- YSeH (space group P$\bar{6}$m2, hexagonal), Vac$_\text{Y}$[0] center, 24-atom supercell, referenced to the pure elements: LAK (remark: doubtful: it includes the strain energy of another functional's geometry) E$_{form}$ 9.72 eV
- potassium palladium carbide K$_2$PdC$_2$ (space group P$\bar{3}$m1, trigonal), Vac$_\text{Pd}$[0] center, 30-atom supercell, referenced to the pure elements: LDA E$_{form}$ 1.71 eV
- GaAlAs2 (space group P1), neutral Ga vacancy (site 2 of 3), 24-atom cell, from the pure elements: r2SCAN (remark: doubtful: it includes the strain energy of another functional's geometry) E$_{form}$ 3.61 eV
- ordered In$_{0.75}$Al$_{0.25}$P (space group Pmm2, orthorhombic), Vac$_\text{Al}$[0] center, 32-atom supercell, referenced to the pure elements: PBEsol (remark: doubtful: it includes the strain energy of another functional's geometry) E$_{form}$ 5.06 eV
- ordered Mg$_{0.5}$Zn$_{0.5}$O (space group P3m1, trigonal), Zn$_\text{Mg}$[0] center (site 2 of 2), 32-atom supercell, referenced to the pure elements: PET-MAD-S 1.6 (machine-learned potential) E$_{form}$ 2.40 eV
- 4H-germanium (space group P6$_3$/mmc, hexagonal), Vac$_\text{Ge}$[0] center (site 2 of 2), -3% biaxial (0001) strain, 32-atom supercell, elemental reference states: SevenNet-0 (machine-learned potential) E$_{form}$ 0.95 eV
- C11b niobium disilicide, Vac$_\text{Si}$[0] center, supercell size: 27 atoms, chemical potential limit: Si-rich: PBEsol E$_{form}$ 3.23 eV
- In2AlGaN4 (space group Pm), neutral N interstitial, 32-atom cell, from the pure elements: PBEsol (remark: doubtful: it includes the strain energy of another functional's geometry) E$_{form}$ 2.89 eV
- alumotantite (aluminum orthotantalate), H$_\text{i}$[0] center, 48-atom supercell, referenced to the pure elements: PBE (remark: doubtful: it includes the strain energy of another functional's geometry) E$_{form}$ 1.48 eV
- 2H-moly disulfide (space group P6$_3$/mmc, hexagonal), Vac$_\text{Mo}$[0] center, +1% biaxial (0001) strain, 24-atom supercell, S-rich conditions: PBE+D3(BJ) E$_{form}$ 3.90 eV
- ordered AlSe$_{0.5}$S$_{0.5}$ (space group P$\bar{6}$m2, hexagonal), Vac$_\text{Al}$[0] center (next to 1 Al and 3 S), 32-atom supercell, referenced to the pure elements: LDA E$_{form}$ 2.92 eV
- ordered TiSi$_{0.5}$Ge$_{0.5}$ (space group P2/m, monoclinic), Vac$_\text{Si}$[0] center, 24-atom supercell, referenced to the pure elements: PBEsol (remark: doubtful: it includes the strain energy of another functional's geometry) E$_{form}$ 2.36 eV
- Ti2Si3C5 (space group P3m1), neutral Li interstitial, 30-atom cell, from the pure elements: PBEsol (remark: doubtful: it includes the strain energy of another functional's geometry) E$_{form}$ 0.55 eV
- delafossite silver aluminium oxide (space group R$\bar{3}$m, rhombohedral), Vac$_\text{Ag}$[0] center, 28-atom supercell, referenced to the pure elements: PBEsol+D3(BJ) (remark: doubtful: it includes the strain energy of another functional's geometry) E$_{form}$ 1.64 eV
- ordered AlAs$_{0.5}$Sb$_{0.5}$ (space group C222, orthorhombic), Vac$_\text{Sb}$[0] center (site 1 of 2), 24-atom supercell, referenced to the pure elements: r2SCAN (remark: doubtful: it includes the strain energy of another functional's geometry) E$_{form}$ 3.84 eV
- potassium tantalum oxide K$_3$TaO$_8$ (space group I$\bar{4}$2m, tetragonal), Vac$_\text{O}$[0] center (5-fold site), 24-atom supercell, referenced to the pure elements: PBEsol E$_{form}$ 0.07 eV